AlInCu2SSe3 in P1 / optB86b-vdW+U / calculated smallest direct gap 1.075 eV